Computed values

MAX-phase Ti2GaN, +1.6% uniaxial strain along [1-100], other dimensions held by HISS+SOC -> calculated bandgap energy 0.00 eV
Ta4IrCu3 [Pmmm, orthorhombic], +2.25% uniaxial strain along [010], other dimensions held by HISS+SOC -> calculated bandgap energy 0.00 eV